First-principles data

According to ωB97M-V//r2SCAN+rVV10, a full inhibitor layer of (dimethylamino)trimethylsilane (bound by SiMe3(NMe2) + H* → SiC3H9* + C2H7N) on amorphous Ta$_2$O$_5$ with 4.7 OH/nm² (1.27 nm² cell, 3.9 molecules per nm²) (remark: r2SCAN+rVV10 missed its lab check on layers' densities and losses; one patch of a glass that a learned potential made; the slab has a lower form) has a mean per-molecule reaction energy (ΔE) of -1.10 eV and a ΔE$_r$ of re-attaching the weakest-held molecule of -0.87 eV. At the rev-vdW-DF2//r2SCAN+rVV10 level, a full inhibitor layer of aniline (bound by aniline + NH2* → C6H6N* + NH3) on aminated monoclinic HfO2(001), with 3.8 bridging NH2 and 3.8 bridging OH per nm² (1.06 nm² cell, 3.8 molecules per nm²) (remark: r2SCAN+rVV10 missed its lab check on layers' densities and losses; the slab has a lower form) shows a mean per-molecule reaction energy (ΔE) of -0.08 eV and a ΔE$_r$ of re-attaching the weakest-held molecule of -0.18 eV. According to optB88-vdW//r2SCAN+rVV10, a full inhibitor layer of iodoethane (bound by EtI → C2H5* + I*) on bare Cu(111) (1.48 nm² cell, 2.7 molecules per nm²) (remark: r2SCAN+rVV10 missed its lab check on layers' densities and losses) has a mean per-molecule reaction energy (ΔE) of -1.38 eV and a ΔE$_r$ of re-attaching the weakest-held molecule of -1.48 eV. At the rev-vdW-DF2//r2SCAN+rVV10 level, a full inhibitor layer of tris(dimethylamino)(methyl)silane (bound by SiMe(NMe2)3 → SiC5H15N2* + C2H6N*) on bare Mo(110) (1.54 nm² cell, 1.3 molecules per nm²) (remark: r2SCAN+rVV10 missed its lab check on layers' densities and losses) shows a mean per-molecule reaction energy (ΔE) of -3.06 eV and a ΔE$_r$ of re-attaching the weakest-held molecule of -2.71 eV.